Computed values

r²SCAN predicts that Ca3 Pd1 (#62) has a volume-specific absorption cross-section σ_abs/V of a small sphere in H₂O (400–700 nm) of 54 μm²/μm³ and a volume-specific absorption cross-section σ_abs/V of a small sphere in H₂O (700–1350 nm) of 5.9 μm²/μm³.

r²SCAN predicts that Al1 Zn2 (#164) has a volume-specific absorption cross-section σ_abs/V of a small sphere in H₂O (400–700 nm) of 5.0 μm²/μm³ and a volume-specific absorption cross-section σ_abs/V of a small sphere in H₂O (700–1350 nm) of 0.92 μm²/μm³.

r²SCAN gives Sc2Cu2Ge3 (Cmcm) a volume-specific absorption cross-section σ_abs/V of a small sphere in H₂O (400–700 nm) of 11 μm²/μm³ and a volume-specific absorption cross-section σ_abs/V of a small sphere in H₂O (700–1350 nm) of 4.8 μm²/μm³.

r²SCAN predicts that Ti4NbIn3 (I4/mmm) has a volume-specific absorption cross-section σ_abs/V of a small sphere in H₂O (400–700 nm) of 14 μm²/μm³ and a volume-specific absorption cross-section σ_abs/V of a small sphere in H₂O (700–1350 nm) of 3.7 μm²/μm³.

r²SCAN predicts that Ag8 Bi1 Zn4 (#139) has a volume-specific absorption cross-section σ_abs/V of a small sphere in H₂O (400–700 nm) of 12 μm²/μm³ and a volume-specific absorption cross-section σ_abs/V of a small sphere in H₂O (700–1350 nm) of 4.5 μm²/μm³.

r²SCAN predicts that Au2 Ir2 Sc5 (#64) has a volume-specific absorption cross-section σ_abs/V of a small sphere in H₂O (400–700 nm) of 16 μm²/μm³ and a volume-specific absorption cross-section σ_abs/V of a small sphere in H₂O (700–1350 nm) of 5.1 μm²/μm³.

r²SCAN predicts that Ca2 Cu1 Ge3 (#25) has a volume-specific absorption cross-section σ_abs/V of a small sphere in H₂O (400–700 nm) of 9.6 μm²/μm³ and a volume-specific absorption cross-section σ_abs/V of a small sphere in H₂O (700–1350 nm) of 8.9 μm²/μm³.

r²SCAN predicts that La2 Pt2 Si1 (#71) has a volume-specific absorption cross-section σ_abs/V of a small sphere in H₂O (400–700 nm) of 17 μm²/μm³ and a volume-specific absorption cross-section σ_abs/V of a small sphere in H₂O (700–1350 nm) of 4.8 μm²/μm³.